{"formula": "trigonal MgYRh", "sg": "P31m, trigonal", "case": "substitutional hafnium on the yttrium site, substituted fraction x = 1/9", "xc": "optB86b-vdW", "mean density of states in a window of roughly ±0.4 eV centred on EF [states/eV per atom]": 0.586}